Simulation summary

BiAu2Pd2 [P4/mbm, tetragonal], substitutional nickel on the gold site, 1 in every 12 substituted by hybrid DFT (HSE06) (remark: doubtful) → total magnetic moment per cell 1 Bohr magnetons, maximum spin magnetic moment on a single atom 0.996 Bohr magnetons
HgCdMg2Se4 [P1, triclinic], substitutional antimony on the mercury site, 1 in every 4 substituted by DFT-PBEsol (remark: doubtful: the moment doesn't fit the electron count, so bands are partly filled on this k-mesh) → total magnetic moment per cell 0.837 Bohr magnetons, maximum spin magnetic moment on a single atom 0.273 Bohr magnetons
SnMnSr4O8 [P4/mmm, tetragonal], substitutional phosphorus on the oxygen site (next to 1 Sn), 1 in every 16 substituted by HISS (remark: not the ground state; doubtful: the run may have ended in a false, metastable or unconverged electronic or spin state) → total magnetic moment per cell 5.889 Bohr magnetons, maximum spin magnetic moment on a single atom 2.934 Bohr magnetons
ScSi2NbO8 [I-4], Bi substituting for Si (site 2 of 2), 1 in 4 by DFT-PBEsol (remark: doubtful: the moment doesn't fit the electron count, so bands are partly filled on this k-mesh) → total magnetic moment per cell 0.532 Bohr magnetons, maximum spin magnetic moment on a single atom 0.070 Bohr magnetons
potassium hexafluorozirconate [C2/c, monoclinic], neutral potassium interstitial, 54-atom supercell by DFT-PBEsol → total magnetic moment per cell 1 Bohr magnetons, maximum spin magnetic moment on a single atom 0.166 Bohr magnetons
tetragonal LaVO4 [I41/amd], Ga substituting for V, 1 in 6 by DFT (r2SCAN) → total magnetic moment per cell 2 Bohr magnetons, maximum spin magnetic moment on a single atom 0.382 Bohr magnetons
K3H2F [Immm, orthorhombic], substitutional oxygen on the fluorine site, 1 in every 5 substituted by DFT-PBEsol → total magnetic moment per cell 1 Bohr magnetons, maximum spin magnetic moment on a single atom 0.612 Bohr magnetons
Ba2Lu2O5 [Ima2], neutral Li interstitial, 36-atom cell by DFT-PBEsol (remark: doubtful) → total magnetic moment per cell 0.222 Bohr magnetons, maximum spin magnetic moment on a single atom 0.007 Bohr magnetons
Zn3CdMg3O7 [Cm, monoclinic], neutral vacancy on the zinc sublattice (site 3 of 3), 28-atom supercell by r2SCAN+rVV10 → total magnetic moment per cell 2 Bohr magnetons, maximum spin magnetic moment on a single atom 0.526 Bohr magnetons
MnNi7 [Fm-3m], Ti substituting for Mn, 1 in 4 by DFT-PBEsol (remark: doubtful) → total magnetic moment per cell 24.95 Bohr magnetons
TlRbI2 [R3m, rhombohedral], substitutional lead on the thallium site, 1 in every 7 substituted by DFT (r2SCAN) → total magnetic moment per cell 1 Bohr magnetons, maximum spin magnetic moment on a single atom 0.499 Bohr magnetons
Cr2ScRbO8 [C2/m, monoclinic], neutral antisite scandium on the chromium sublattice, 36-atom supercell by PBEsol+U → total magnetic moment per cell 1 Bohr magnetons, maximum spin magnetic moment on a single atom 0.476 Bohr magnetons
ordered Sc0.625In0.375N [P2/m, monoclinic], substitutional titanium on the scandium site (site 3 of 4), 1 in every 10 substituted by r2SCAN+D3(BJ)-ATM (remark: doubtful: the moment doesn't fit the electron count, so bands are partly filled on this k-mesh) → total magnetic moment per cell 0.875 Bohr magnetons, maximum spin magnetic moment on a single atom 0.566 Bohr magnetons
Ba3SSe2 [C2/c, monoclinic], neutral vacancy on the barium sublattice (site 2 of 2), 36-atom supercell by DFT-PBEsol (remark: doubtful: the moment doesn't fit the electron count, so bands are partly filled on this k-mesh) → total magnetic moment per cell 1.335 Bohr magnetons, maximum spin magnetic moment on a single atom 0.241 Bohr magnetons
rock-salt SrO [Fm-3m], In substituting for Sr, 1 in 16 by DFT-PBEsol (remark: doubtful) → total magnetic moment per cell 0.917 Bohr magnetons, maximum spin magnetic moment on a single atom 0.273 Bohr magnetons
ZrBi2SrO6 [R3, rhombohedral], substitutional tin on the bismuth site (site 2 of 2), 1 in every 8 substituted by DFT (LDA) → total magnetic moment per cell 0.999 Bohr magnetons, maximum spin magnetic moment on a single atom 0.352 Bohr magnetons
GaRhSe3, substitutional zinc on the gallium site in a sheet, 1 in every 4 substituted by r2SCAN+D3(BJ) (remark: doubtful: the moment doesn't fit the electron count, so bands are partly filled on this k-mesh) → total magnetic moment per cell 0.776 Bohr magnetons, maximum spin magnetic moment on a single atom 0.095 Bohr magnetons
H6CdI2C2N2O2 [P-1], P substituting for C, 1 in 4 by rSCAN → total magnetic moment per cell 1 Bohr magnetons, maximum spin magnetic moment on a single atom 0.241 Bohr magnetons
CdHg2Zn2Se5 [Cm], Mn substituting for Zn (site 1 of 2), 1 in 6 by DFT (r2SCAN) → total magnetic moment per cell 5 Bohr magnetons, maximum spin magnetic moment on a single atom 4.441 Bohr magnetons
K2NiF4-type dicalcium silicate [I4/mmm, tetragonal], substitutional antimony on the calcium site, 1 in every 10 substituted by B3PW91 → total magnetic moment per cell 1 Bohr magnetons, maximum spin magnetic moment on a single atom 0.523 Bohr magnetons
CaMnSi2O6 [C2/c], Ga substituting for Si, 1 in 8 by PBEsol+U (remark: not the ground state) → total magnetic moment per cell 19 Bohr magnetons, maximum spin magnetic moment on a single atom 4.643 Bohr magnetons
WBa2O5 [Pnma, orthorhombic], substitutional palladium on the tungsten site, 1 in every 4 substituted by r2SCAN+D3(BJ) → total magnetic moment per cell 2 Bohr magnetons, maximum spin magnetic moment on a single atom 0.478 Bohr magnetons
VCaF4 [I41md, tetragonal], substitutional oxygen on the fluorine site (next to 1 Ca and 2 V), 1 in every 16 substituted by DFT (r2SCAN) → total magnetic moment per cell 11 Bohr magnetons, maximum spin magnetic moment on a single atom 2.408 Bohr magnetons
Ag2SiSe3 [P21/c, monoclinic], substitutional antimony on the selenium site (4-fold site), 1 in every 12 substituted by r2SCAN+D4 → total magnetic moment per cell 1 Bohr magnetons, maximum spin magnetic moment on a single atom 0.272 Bohr magnetons